Calculated properties

We ran r2SCAN on Ta3Ir4Ga (Pmmm) and found that its average Bader volume per Ta atom is 12.5 Å3, its average Bader volume per Ir atom is 18.7 Å3 and its average Bader volume per Ga atom is 11.4 Å3.

We ran r2SCAN on CaZn11Al (C2/m) and found that its modulus of rigidity is 54.3 GPa, its modulus of elasticity is 133 GPa, its transverse contraction ratio is 0.23, its density is 6.47 g/cm3, its K is 81.7 GPa and its universal anisotropic index is 0.19.

When Tl3LaY2Te6 (C2/m) is calculated with r²SCAN+rVV10 shifted to the HSE06 gap, the static index of refraction (electronic only) is 2.93, the electronic dielectric constant is 8.58, the refractive index at 589 nm is 3.36, the birefringence Δn at long wavelengths is 0.054, the birefringence (λ = 589 nm) is 0.058 and the photon energy at which the direct absorption coefficient reaches 1 μm⁻¹ is 2.42 eV.

When Ni3RhPt2 (P4/mmm) is calculated with r2SCAN, the saturation magnetisation μ_0M_s is 0.67 T and the Fermi-level spin polarization is -59 %.